Computed values

[r2SCAN+SOC] Al4 La1 Sc5 (#123) (remark: doubtful: it includes the strain energy of another functional's geometry): formation energy per atom = -0.39 eV/atom